First-principles data

With r²SCAN, we obtain for the (10-11) surface of Hf3Os3GeAs2 [P-62m] a surface energy of 1.83 J/m2.
Calculations on a (001)-oriented surface of GaSb2Te [P4/mmm] with r2SCAN+rVV10 yield a surface energy of 0.43 J/m2.
With r²SCAN, we obtain for a (041)-oriented surface of Pt5Mn2Ge [Pbam] a surface energy of 1.49 J/m2.
With r²SCAN, we obtain for the (100) surface of Mg3Ga3N5 [P-1] (remark: perhaps lowered by a distortion) a surface energy of 1.24 J/m2.
With r²SCAN, we obtain for a (111)-oriented surface of Tc2TaZr [Fm-3m] a surface energy of 2.97 J/m2.
With r²SCAN, we obtain for the (21-30) surface of Ba3SnN [P63/mmc] a surface energy of 0.47 J/m2.
With r2SCAN+rVV10, we obtain for a (32-51)-oriented surface of PN5S3F2 [R3m] a surface energy of 0.14 J/m2.
Calculations on a (51-2)-oriented surface of Bi4RbSe7 [C2/m] with r²SCAN yield a surface energy of 0.22 J/m2.